Calculated properties

## H adatom on Pd(111), lowest-energy site at a coverage of 1.7 H/nm²
rev-vdW-DF2 results
largest displacement of a host atom: 0.05 Å
strain energy of the host lattice: 0.02 eV

## reaction Ru(PhEt)(chd)* → Ru(chd)* + PhEt* on Ru(0001) precovered with 1.3 PhEt per nm², 1.59 nm² cell, PhEt: ethylbenzene, chd: 1,3-cyclohexadiene
r2SCAN+rVV10//rev-vdW-DF2 results
remark: the same calculation in rev-vdW-DF2 missed its lab check on clean surfaces' barriers; the saddle is mainly another motion than the bond's breaking
activation barrier from the adsorbed reactant: 1.16 eV

## LuOs3B2 (P6/mmm), r2SCAN-relaxed structure
PBEsol + Boltzmann transport with a constant relaxation time results
remark: the same calculation in r2SCAN missed its lab check on Hall coefficients for a constant mean free path; the mean Hall coefficient's sign depends on the scattering that is assumed
ordinary weak-field Hall coefficient at 295 K (negative if electron-like) (field along a): 1.93 ×10⁻¹⁰ m³/C
ordinary weak-field Hall coefficient at 295 K (negative if electron-like) (field along c): 3.22 ×10⁻¹⁰ m³/C
ordinary weak-field Hall coefficient at 295 K (negative if electron-like) (averaged over directions): 2.36 ×10⁻¹⁰ m³/C

## the gas-phase reaction Ti(C5Me5)(OMe)3 + H2 → Ti(C5Me5)H(OMe)2 + MeOH
PBE0-D3(BJ) results
remark: not checked against measurements
activation enthalpy at 298 K (one step, from separated reactants): 120.1 kJ/mol
activation entropy at 298 K and 1 bar (one step, from separated reactants): -131 J/(mol K)

## the reaction MoH2Cp2* → MoHCp2* + H* on Mo(110) precovered with 4.6 H per nm², 1.75 nm² cell
harmonic transition-state theory on optB88-vdW//rev-vdW-DF2 results
remark: the same calculation in rev-vdW-DF2 missed its lab check on clean surfaces' barriers; may be too fast, as any rise to the separated fragments isn't counted
log10 of the forward rate constant in s⁻¹ (200 °C): 10.5
log10 of the forward rate constant in s⁻¹ (300 °C): 11.0
log10 of the forward rate constant in s⁻¹ (400 °C): 11.4
log10 of the reaction probability per collision from the gas (300 °C, if the layer doesn't block it): 0.0

## CuCl2(001), ligand transfer Cl* + Al(CH3)3 → CH3* + AlCl(CH3)2, which hands CH3 to a top Cu atom (originally bonded to 4 Cl), 1.67 nm² cell
rev-vdW-DF2//r2SCAN+rVV10 results
remark: not checked against measurements; a lower magnetic state may exist; its electronic state is in doubt
adsorption energy before reaction (negative if bound): -0.55 eV
reaction energy (from the separated reactants to the separated products): -0.67 eV
reaction energy (from the separated reactants to the adsorbed products, before desorption): -0.95 eV
desorption energy of the gaseous product: 0.27 eV

## CoAl(110) slab with one Cu atom substituted at the Co site 4.1 Å below its Al/Co-terminated surface
r2SCAN+rVV10 on rescaled rev-vdW-DF2 geometries results
remark: the same calculation in rev-vdW-DF2 missed its lab check on pure metals; the slab may have a lower magnetic state
substitution energy (Cu taken from solid Cu, Co returned to ferromagnetic solid Co): 0.96 eV

## NH3-covered Si-terminated NbSi2(10-12), supercell area of 1.53 nm²
r2SCAN+rVV10//rev-vdW-DF2 results
remark: not checked against measurements; the surface itself rearranges; at best metastable in rev-vdW-DF2
mean adsorption energy per adsorbate (negative if bound) (4.6 per nm²): -0.58 eV

## α-cristobalite SiO2(101) with 4.9 Si-CH3 per nm², C atom (in C5H8O2; bonded to H and 2 C) of reacted acetylacetone (enol) (turned into C6H11O2 (with CH3 from the slab, on Si)), coverage 0.61 per nm²
r2SCAN ΔSCF on r2SCAN+rVV10 geometries results
remark: its lab check passed, but had no case like this; other products may be lower
core-level C 1s binding energy (from the vacuum level of the adsorbate-free surface, calibrated to one measured line): 288.72 eV

## bare RuAl(110), O atom (bonded to C; one of 3 alike) of intact adsorbed dicobalt hexacarbonyl tert-butylacetylene, coverage 1.00 per nm²
r2SCAN ΔSCF on r2SCAN+rVV10 geometries results
remark: not checked against measurements; at best metastable, as a reacted form is lower
core-level O 1s binding-energy shift (relative to O bonded to C in gaseous CCTBA, after adding the adsorbate-free surface's work function): -1.88 eV
initial-state part of the O 1s shift (relative to O bonded to C in gaseous CCTBA, after adding the adsorbate-free surface's work function): -0.04 eV
final-state (screening) part of the O 1s shift (relative to O bonded to C in gaseous CCTBA, after adding the adsorbate-free surface's work function): -1.84 eV

## Σ93 (825)[11-2] symmetric tilt grain boundary in fcc Ir
PBEsol + SOC + Landauer transport results
remark: the same calculation in r2SCAN missed its lab check
specific resistance: 0.672 fΩ m²
mean electron reflection probability: 56.4 %
Landauer conductance per area: 0.8402 ×10¹⁵ S/m²

## substrate-free 1L-GaTe with one adsorbed H atom
rev-vdW-DF2 results
remark: the same atoms are lower as another defect; such values missed their lab check
transition level above valence band (+1/0): 0.97 eV
transition level below conduction band (+1/0): 0.48 eV
transition level relative to the vacuum level (+1/0): -4.53 eV
transition level above valence band (0/-1): 1.21 eV
transition level below conduction band (0/-1): 0.24 eV
transition level relative to the vacuum level (0/-1): -4.29 eV

## amorphous Ta2O5 with 4.7 OH per nm², dichlorobis(cyclopentadienyl)hafnium adsorbed, 1.27 nm² cell, gas at 10 Pa
transition-state theory on r2SCAN+rVV10 results
remark: not checked against measurements; one patch of a glass that a learned potential made; the slab has a lower form
log10 of the equilibrium fractional coverage by the intact molecule, ignoring reactions (250 °C): -1.1

## HexSH adsorbed on hydroxylated monoclinic ZrO2(-111), with 4.5 bridging OH per nm², coverage 0.75 per nm², reacted: split into C6H13S (on Zr) and H (on O), 1 S-H bond opened
RPBE-D3//r2SCAN+rVV10 results
remark: not checked against measurements; other products may be lower
reactive adsorption energy from the gas (negative if exothermic): -1.17 eV

## GaN in the flat-layer P6_3/mmc-type hexagonal structure (planarity imposed), cation sites 6.25% occupied by Hf and 2.08% vacant for charge neutrality, relaxed lattice parameters and positions (zero stress), one Ga44Hf3N48 SQS, no configurational averaging
r2SCAN+rVV10 results
remark: not checked against measurements
lattice constant a: 3.321 Å
lattice constant c: 4.731 Å

## pristine Cu(111), surface Cu atom (bonded to 9 Cu, and to Si of the adsorbate; level with the adsorbate-free surface's top heavy atom; Cu-Cu 2.48 to 2.56 Å, Cu-adsorbate Si 2.53 Å; one of 2 alike) beside reacted Si2H6 (split into 2 × SiH3 (on Cu)), adsorbed at a surface density of 1.14 × 10¹⁴ per cm²
r2SCAN on r2SCAN+rVV10 geometries results
remark: other products may be lower
Bader charge of Cu (ground state): 0.01 e
Bader charge of Cu (with the core hole, counting its charge): 0.51 e